Simulation summary

r²SCAN+rVV10 predicts that YSi$_2$(10$\bar{1}$1) (P6/mmm) deposited on Ta$_2$C(0001) (P$\bar{3}$m1) has an ideal work of separation of 3.87 J/m^2, a smallest cross-interface atomic separation of 2.55 Å and a contact potential difference Φ(YSi$_2$) − Φ(Ta$_2$C) of -0.951 eV.
r²SCAN+rVV10 predicts that MoO$_2$(100) (P4$_2$/mnm) deposited on CuInO$_2$(11$\bar{2}$0) (R$\bar{3}$m) has a smallest cross-interface atomic separation of 2.01 Å and an interface dipole potential step ΔV of 1.04 eV.
r²SCAN+rVV10 predicts that Fm-3m Pb(100) on P42/mnm ZnF2(100) (remark: this method failed a lab check: work of separation) has an ideal work of separation of 0.321 J/m^2.
r²SCAN+rVV10 gives SiTe$_2$(0001) (P$\bar{3}$m1) deposited on SiC(110) (F$\bar{4}$3m) a smallest cross-interface atomic separation of 2.16 Å and an interface dipole potential step ΔV of -0.325 eV.
r²SCAN+rVV10 predicts that BeO(10$\bar{1}$0) (P6$_3$mc) deposited on Ga$_2$Te$_5$(121) (I4/m) has an ideal work of separation of 0.534 J/m^2, a smallest cross-interface atomic separation of 2.03 Å and an interface dipole potential step ΔV of -0.141 eV.
r²SCAN+rVV10 predicts that Pnma Co2Si(001) on P42/mcm AgTaF6(110) has a smallest cross-interface atomic separation of 2.06 Å and an interface dipole potential step ΔV of -1.97 eV.
r²SCAN+rVV10 with HSE06 band edges gives the VN(100) (Fm$\bar{3}$m)/InGaP$_2$(001) (P$\bar{4}$m2) [zincblende (100)] contact (remark: this method failed a lab check: a barrier's change between two metals on one substrate) an electron injection barrier of 0.925 eV and a hole injection barrier of 0.856 eV.
r²SCAN+rVV10 gives YP(100) (Fm$\bar{3}$m) deposited on Hf$_3$Si$_2$(100) (P4/mbm) an ideal work of separation of 1.84 J/m^2, a smallest cross-interface atomic separation of 2.38 Å and a contact potential difference Φ(YP) − Φ(Hf$_3$Si$_2$) of 0.608 eV.
r²SCAN+rVV10 gives Sn(110) (I4$_1$/amd) deposited on Cu$_3$Ge(100) (Pmmn) an ideal work of separation of 1.60 J/m^2, a smallest cross-interface atomic separation of 2.57 Å and a contact potential difference Φ(Sn) − Φ(Cu$_3$Ge) of -0.352 eV.
r²SCAN+rVV10 with HSE06 band edges predicts that the InSe(0001) (P6$_3$/mmc)/La$_2$O$_3$(0001) (P$\bar{3}$m1) heterojunction, lattice match 3 has a valence-band edge of InSe above that of La$_2$O$_3$ of 0.752 eV and a conduction-band edge of InSe above that of La$_2$O$_3$ of -3.40 eV.
r²SCAN+rVV10 with HSE06 band edges predicts that the Mg(10$\bar{1}$1) (P6$_3$/mmc)/TiO$_2$(100) (P4$_2$/mnm) contact (remark: this method failed a lab check: a barrier's change between two metals on one substrate) has an electron injection barrier of 0.468 eV and a hole injection barrier of 2.91 eV.
r²SCAN predicts that Cu$_3$GeTe$_4$ [I$\bar{4}$2m, #121] (partner: sapphire(0001), face: (1 1 2)) has a work of adhesion on sapphire(0001) (r2SCAN) of 0.42 J/m^2 and a r2SCAN adhesion-to-cohesion ratio on (0001) sapphire of 0.49.